DFT results

When Pb2Si2CGe3 [No. 8] is calculated with r2SCAN, the density is 6.367 g/cm³, the mean distance to the nearest neighbour is 2.250 Å, the lattice constant a is 13.35 Å, the lattice constant b is 3.979 Å, the lattice constant c is 6.967 Å and the β of the conventional cell is 99.00 °.
We ran r2SCAN on FeRu3Cu2Al6 [I4mm] and found that its density is 6.939 g/cm³, its mean distance to the nearest neighbour is 2.522 Å, its lattice constant a is 4.257 Å, its lattice constant c is 17.11 Å, its mean distance from Fe to its 14 nearest neighbours is 2.715 Å and its mean distance from Ru to its 14 nearest neighbours is 2.727 Å.
We ran r2SCAN on titanium trialuminide [No. 47] and found that its density is 3.337 g/cm³, its mean distance to the nearest neighbour is 2.719 Å, its lattice constant a is 2.960 Å, its lattice constant b is 3.933 Å, its lattice constant c is 5.507 Å and its mean distance from the Ti site to its 12 nearest neighbours is 2.821 Å. In the lab, TiAl3 (I4/mmm) shows a density of 3.36 g/cm³.
We ran r2SCAN on MgLa2Ag [No. 225] and found that its density is 5.730 g/cm³, its mean distance to the nearest neighbour is 3.379 Å, its lattice constant a is 7.804 Å and its mean distance from the La site to its 8 nearest neighbours is 3.379 Å.
When Ti3Ir2Ga3 [No. 189] is calculated with r2SCAN, the density is 9.733 g/cm³, the mean distance to the nearest neighbour is 2.656 Å, the lattice constant a is 7.003 Å, the lattice constant c is 2.961 Å and the mean distance from the Ir site to its 9 nearest neighbours is 2.650 Å.
We ran r2SCAN on HfTiMoPt [No. 139] and found that its density is 12.74 g/cm³, its mean distance to the nearest neighbour is 2.778 Å, its lattice constant a is 4.606 Å, its lattice constant c is 12.71 Å, its mean distance from Hf to its 14 nearest neighbours is 2.980 Å and its mean distance from Ti to its 14 nearest neighbours is 2.987 Å.
When Mg3Ni5PdSb3 [No. 44] is calculated with r2SCAN, the density is 7.850 g/cm³, the mean distance to the nearest neighbour is 2.631 Å, the lattice constant a is 4.355 Å, the lattice constant b is 13.06 Å, the lattice constant c is 6.233 Å and the mean distance from Pd to its 8 nearest neighbours is 2.720 Å.
We ran r2SCAN+rVV10 on TlPbFCl2 [P21/m] and found that its density is 6.488 g/cm³, its mean distance to the nearest neighbour is 2.573 Å, its lattice constant a is 7.712 Å, its lattice constant b is 4.331 Å, its lattice constant c is 7.954 Å and its β of the conventional cell is 104.9 °.
When YIn2AlN4 [No. 25] is calculated with HSE06, the density is 5.730 g/cm³, the mean distance to the nearest neighbour is 2.039 Å, the lattice constant a is 3.466 Å, the lattice constant b is 7.169 Å, the lattice constant c is 4.684 Å and the mean distance from In to its 4 nearest neighbours is 2.162 Å.
We ran r2SCAN on Be5Hf [No. 191] and found that its density is 6.115 g/cm³, its mean distance to the nearest neighbour is 2.232 Å, its lattice constant a is 4.516 Å, its lattice constant c is 3.437 Å and its mean distance from the Hf site to its 18 nearest neighbours is 2.761 Å. In experiments on Be5Hf (P6/mmm), the density is 6.006 g/cm³ (X-ray density) and a = 4.519, c = 3.465 Å (D2d).
When FeZn2Cu [No. 123] is calculated with r2SCAN, the density is 8.281 g/cm³, the mean distance to the nearest neighbour is 2.588 Å, the lattice constant a is 2.622 Å, the lattice constant c is 7.294 Å and the mean distance from the Zn site to its 12 nearest neighbours is 2.608 Å.
We ran PBEsol on BaMgAg2Ga [No. 44] and found that its density is 6.245 g/cm³, its mean distance to the nearest neighbour is 2.826 Å, its lattice constant a is 4.207 Å, its lattice constant b is 4.653 Å, its lattice constant c is 12.15 Å and its mean distance from the Ga site to its 5 nearest neighbours is 2.717 Å.